With ωB97M-V/C-PCM//B3LYP-D4, we obtain for the aqueous cleavage of the Si-Br bond of Si(SiH3)3-Br (a cluster model of silicon after a halogen's etch) by water (helped by NH4⁺) (3 further explicit waters, etchant at 1 mol/L, associative path) (remark: this method missed its lab check; the change with temperature is unreliable) a common logarithm of the transition-state theory (TST) rate per bond per second in 1 molar etchant at 80 °C of 5.2. With r²SCAN-D4/SMD//B3LYP-D4, we obtain for the aqueous cleavage of the Si-Si bond of Si(OSiH3)3-SiH3 (a cluster model of silicon under its native oxide) by water (3 further explicit waters, in pure water, associative path) (remark: this method missed its lab check; the change with temperature is unreliable) a lg(k/s⁻¹) per bond from Eyring theory in pure H2O at 80 °C of -5.3 and a lg(k/s⁻¹) per bond from Eyring theory in pure H2O at 160 °C of -3.6. With LC-ωPBE-D3(BJ)/SMD//B3LYP-D4, we obtain for the aqueous cleavage of the Ga-N bond of Ga(OH)2(H2O)-NHGa(OH)2(H2O) (a cluster model of GaN) by HCl (3 further explicit waters, etchant at 1 mol/L, its parts already together, a path on which the metal first binds the new group) (remark: this method missed its lab check; the change with temperature is unreliable; the metal has fewer neighbors than in many solids, so may react far more easily than its film; the metal may hold too few waters; ωB97M-V's barriers on metals are below measured ones; forms with a further bridge, which can be much lower, were left out) a decadic logarithm of the Eyring–Polanyi rate per bond in s⁻¹ at 80 °C with the pre-formed etchant complex at 1 mol dm⁻³ of 3.6. With r²SCAN-D4/SMD//B3LYP-D4, we obtain for the aqueous cleavage of the B-O bond of [B(OH)3-OSiH3]⁻ (a cluster model of borosilicate glass) by acid hydrolysis with H3O⁺ (3 further explicit waters, etchant at 1 mol/L, dissociative path) (remark: this method missed its lab check; the change with temperature is unreliable) a common logarithm of the transition-state theory (TST) rate per bond per second in 1 molar etchant at 80 °C of 7.7 and a common logarithm of the transition-state theory (TST) rate per bond per second in 1 molar etchant at 160 °C of 8.7. Calculations on the cleavage of the Si–Si bond in the Si cluster model SiH2(OH)-Si(OH)3 by HF in water (3 further explicit waters, etchant at 1 mol/L, associative path) with r²SCAN-D4/SMD//B3LYP-D4 (remark: this method missed its lab check; the change with temperature is unreliable) yield a common logarithm of the transition-state theory (TST) rate per bond per second in 1 molar etchant at 80 °C of -1.6. Calculations on the wet-etch step in which aqueous NH2OH, reacting through its O, breaks the Si-O bond of Si(OH)3-OSiH3 (cluster model for SiO2) (3 further explicit waters, etchant at 1 mol/L, associative path) with ωB97M-V/C-PCM//B3LYP-D4 (remark: this method missed its lab check; the change with temperature is unreliable) yield a common logarithm of the transition-state theory (TST) rate per bond per second in 1 molar etchant at 80 °C of -2.0. With ωB97M-V/C-PCM//B3LYP-D4, we obtain for H3PO4-assisted hydrolysis of the Si–N bond in SiH2(NH2)-NHSiH3 (a cluster model of H-rich nitride or polysilazane) in aqueous solution (3 further explicit waters, etchant at 1 mol/L, associative path) (remark: this method missed its lab check; the change with temperature is unreliable; probably overstates the barrier, as another protonated group would leave first; ωB97M-V's Si-N barriers are far below those from measured etch rates) a common logarithm of the transition-state theory (TST) rate per bond per second in 1 molar etchant at 80 °C of 7.5 and a common logarithm of the transition-state theory (TST) rate per bond per second in 1 molar etchant at 160 °C of 7.6. Calculations on Si–Ge oxidation by HO2⁻(aq) in SiGe modeled as the Si(GeH3)2F-GeH3 cluster (3 further explicit waters, etchant at 1 mol/L, multistep oxidation) with PBE0-D3(BJ)/SMD//B3LYP-D4 (remark: this method missed its lab check; the change with temperature is unreliable; rough, as its top isn't a saddle; ωB97M-V's barriers for Ge and SiGe are far above those from measured etch rates) yield a common logarithm of the transition-state theory (TST) rate per bond per second in 1 molar etchant at 80 °C of 6.8. With ωB97M-V/C-PCM//B3LYP-D4, we obtain for aqueous Si–N bond cleavage in Si(NH2)2F-NHSiH3 (Si3N4 cluster model) by H2O with the assistance of H3PO4 (3 further explicit waters, etchant at 1 mol/L, associative path) (remark: this method missed its lab check; the change with temperature is unreliable; probably overstates the barrier, as another protonated group would leave first; ωB97M-V's Si-N barriers are far below those from measured etch rates) a common logarithm of the transition-state theory (TST) rate per bond per second in 1 molar etchant at 80 °C of -0.6 and a common logarithm of the transition-state theory (TST) rate per bond per second in 1 molar etchant at 160 °C of 1.9. Calculations on the aqueous cleavage of the Si-H bond of Si(OSiH3)3-H (a cluster model of silicon's native oxide) by water (helped by HF) (3 further explicit waters, etchant at 1 mol/L, associative path) with ωB97M-V/C-PCM//B3LYP-D4 (remark: this method missed its lab check; the change with temperature is unreliable) yield a common logarithm of the transition-state theory (TST) rate per bond per second in 1 molar etchant at 80 °C of -8.1. Calculations on the aqueous etch step in which acid hydrolysis with H3O⁺ breaks the Si-N bond of Si(NH2)2-NH in silicon nitride modeled as the ring cluster Si(NH2)2NH(SiH2NH)2 (3 further explicit waters, etchant at 1 mol/L, associative path) with ωB97M-V/C-PCM//B3LYP-D4 (remark: this method missed its lab check; the change with temperature is unreliable; probably overstates the barrier, as another protonated group would leave first; another path, with a much lower barrier, may be taken instead; ωB97M-V's Si-N barriers are far below those from measured etch rates) yield a common logarithm of the transition-state theory (TST) rate per bond per second in 1 molar etchant at 80 °C of 2.6 and a common logarithm of the transition-state theory (TST) rate per bond per second in 1 molar etchant at 160 °C of 4.3. Calculations on the aqueous cleavage of the Si-F bond of Si(SiH3)3-F (a cluster model of silicon after a halogen's etch) by acid hydrolysis with H3O⁺ (3 further explicit waters, etchant at 1 mol/L, direct path with no adduct) with LC-ωPBE-D3(BJ)/SMD//B3LYP-D4 (remark: this method missed its lab check; the change with temperature is unreliable; a structure keeps a stray imaginary mode; rough, as its top isn't a saddle; probably too high, as the hydronium must stay beside the bond) yield a common logarithm of the transition-state theory (TST) rate per bond per second in 1 molar etchant at 80 °C of -1.6 and a common logarithm of the transition-state theory (TST) rate per bond per second in 1 molar etchant at 160 °C of -0.6. Calculations on the aqueous oxidation of the Ge-H bond of GeH(GeH3)2-H (a cluster model of germanium) by HO2⁻ (1 further explicit water, etchant at 1 mol/L, one-step oxidation) with r²SCAN-D4/SMD//B3LYP-D4 (remark: this method missed its lab check; the change with temperature is unreliable; with so few waters the separated reactants lie too high, so the etchant seems too reactive; ωB97M-V's barriers for Ge and SiGe are far above those from measured etch rates) yield a common logarithm of the transition-state theory (TST) rate per bond per second in 1 molar etchant at 80 °C of 0.0. Calculations on the Si-Ge oxidation reaction of SiH2(OH)-Ge(SiH3)3 (a molecular model of SiGe) with aqueous peroxyacetic acid (3 further explicit waters, etchant at 1 mol/L, multistep oxidation) with PBE0-D3(BJ)/SMD//B3LYP-D4 (remark: this method missed its lab check; the change with temperature is unreliable; ωB97M-V's barriers for Ge and SiGe are far above those from measured etch rates) yield a common logarithm of the transition-state theory (TST) rate per bond per second in 1 molar etchant at 80 °C of 1.3. With LC-ωPBE-D3(BJ)/SMD//B3LYP-D4, we obtain for the aqueous In(OH)2(H2O)-PH2 + HF reaction (In–P cleavage, InP cluster model) (no further explicit waters, etchant at 1 mol/L, a path on which the metal first binds the new group) (remark: this method missed its lab check; the change with temperature is unreliable; the metal has fewer neighbors than in many solids, so may react far more easily than its film; the metal may hold too few waters; ωB97M-V's barriers on metals are below measured ones) a common logarithm of the transition-state theory (TST) rate per bond per second in 1 molar etchant at 80 °C of -0.1. Calculations on In–O bond cleavage in In(OH)F(H2O)-OIn(OH)2(H2O) (a cluster model of In2O3) by F⁻ in aqueous solution (3 further explicit waters, etchant at 1 mol/L, a path on which the metal first binds the new group) with PBE0-D3(BJ)/SMD//B3LYP-D4 (remark: this method missed its lab check; the change with temperature is unreliable; rough, as its top isn't a saddle; the metal has fewer neighbors than in many solids, so may react far more easily than its film; the metal may hold too few waters; ωB97M-V's barriers on metals are below measured ones; forms with a further bridge, which can be much lower, were left out) yield a common logarithm of the transition-state theory (TST) rate per bond per second in 1 molar etchant at 80 °C of 8.4. Calculations on aqueous-phase Si–N bond breaking by HF in silicon nitride modeled by the Si(NH2)2(OH)-N(SiH3)2 cluster (3 further explicit waters, etchant at 1 mol/L, associative path) with r²SCAN-D4/SMD//B3LYP-D4 (remark: this method missed its lab check; the change with temperature is unreliable; probably overstates the barrier, as another protonated group would leave first; another path, with a much lower barrier, may be taken instead; ωB97M-V's Si-N barriers are far below those from measured etch rates) yield a common logarithm of the transition-state theory (TST) rate per bond per second in 1 molar etchant at 80 °C of 3.0. Calculations on Ge-Sn bond breaking by HF2⁻(aq) in GeSn modeled as a GeH2(OH)-SnH3 cluster (3 further explicit waters, etchant at 1 mol/L, direct path with no adduct) with PBE0-D3(BJ)/SMD//B3LYP-D4 (remark: this method missed its lab check; the change with temperature is unreliable) yield a common logarithm of the transition-state theory (TST) rate per bond per second in 1 molar etchant at 80 °C of -4.7. Calculations on the aqueous cleavage of the Zn-O bond of Zn(OH)(H2O)2-OGa(OH)2(H2O) (a cluster model of an oxide of In, Ga, Zn or Sn, such as IGZO or ITO) by water (3 further explicit waters, in pure water, hydrolysis) with LC-ωPBE-D3(BJ)/SMD//B3LYP-D4 (remark: this method missed its lab check; the change with temperature is unreliable; the metal has fewer neighbors than in many solids, so may react far more easily than its film; the metal may hold too few waters; ωB97M-V's barriers on metals are below measured ones; forms with a further bridge, which can be much lower, were left out) yield a lg(k/s⁻¹) per bond from Eyring theory in pure H2O at 80 °C of 6.8 and a lg(k/s⁻¹) per bond from Eyring theory in pure H2O at 160 °C of 6.2. With PBE0-D3(BJ)/SMD//B3LYP-D4, we obtain for H3PO4 attack on cyclic Si(OH)2O(SiH2O)2 (a molecular model of strained SiO2) in aqueous solution with cleavage of the Si–O bond at Si(OH)2-O (3 further explicit waters, etchant at 1 mol/L, associative path) (remark: this method missed its lab check; the change with temperature is unreliable) a common logarithm of the transition-state theory (TST) rate per bond per second in 1 molar etchant at 80 °C of 0.8 and a common logarithm of the transition-state theory (TST) rate per bond per second in 1 molar etchant at 160 °C of 0.9. With LC-ωPBE-D3(BJ)/SMD//B3LYP-D4, we obtain for the aqueous cleavage of the Si-O bond of Si(OH)2-O in the ring Si(OH)2O(SiH2O)2 (a cluster model of strained SiO2) by water (helped by H3PO4) (3 further explicit waters, etchant at 1 mol/L, associative path) (remark: this method missed its lab check; the change with temperature is unreliable) a common logarithm of the transition-state theory (TST) rate per bond per second in 1 molar etchant at 80 °C of -0.6 and a common logarithm of the transition-state theory (TST) rate per bond per second in 1 molar etchant at 160 °C of -0.3. Calculations on the aqueous cleavage of the Si-H bond of SiF3-H by HF2⁻ (3 further explicit waters, etchant at 1 mol/L, associative path) with DLPNO-CCSD(T)/CBS//B3LYP-D4 plus ωB97M-V/SMD solvation (remark: this method missed its lab check; the change with temperature is unreliable; rough, as its top isn't a saddle) yield a common logarithm of the transition-state theory (TST) rate per bond per second in 1 molar etchant at 80 °C of 6.9. Calculations on the aqueous cleavage of the Si-Si bond of Si(SiH3)2(OH)-SiH3 (a cluster model of silicon) by NH3 (3 further explicit waters, etchant at 1 mol/L, direct path with no adduct) with ωB97M-V/C-PCM//B3LYP-D4 (remark: this method missed its lab check; the change with temperature is unreliable) yield a common logarithm of the transition-state theory (TST) rate per bond per second in 1 molar etchant at 80 °C of -6.8. With DLPNO-CCSD(T)/CBS//B3LYP-D4 plus ωB97M-V/SMD solvation, we obtain for the aqueous cleavage of the Si-O bond of SiF3-OB(OH)2 (a cluster model of borosilicate glass) by F⁻ (3 further explicit waters, etchant at 1 mol/L, associative path) (remark: this method missed its lab check; the change with temperature is unreliable) a common logarithm of the transition-state theory (TST) rate per bond per second in 1 molar etchant at 80 °C of 4.8.